Computed values

According to PBEsol, InGa2P3 (Imm2, #44) (at 4 gigapascals) has a volume of 20.7 Å³/atom.